Calculated properties

- WMo2S6 (No. 8), ε_biax = +3% in the (001) plane: GFN1-xTB (tight binding) (remark: doubtful) CBM effective mass 0.70 m_0
- Li4Cr2O5 (No. 70): DFT (r2SCAN) net magnetization 0.00 Bohr magnetons per atom
- Cu2ZnCl6 (No. 12): PBE+D3(BJ) theoretical electronic band gap 0.00 eV
- C1b MnPtSn: DFT (PBEsol) net magnetization 1.17 Bohr magnetons per atom [observed: saturation moment per atom = 1.17 μB (ground state)]
- titanium orthosilicate (No. 65): DFT (LDA) theoretical electronic band gap 1.01 eV
- GeSi2 (C2/m), -3% biaxial strain in the (001) plane: GFN1-xTB (tight binding) atomic volume 21.8 Å³ per atom
- HfZr3O8 (P-4m2): HSE03 theoretical electronic band gap 5.48 eV
- γ-nickel: DFT (PBE) net magnetization 0.61 Bohr magnetons per atom [observed: saturation moment per atom = 0.615 μB]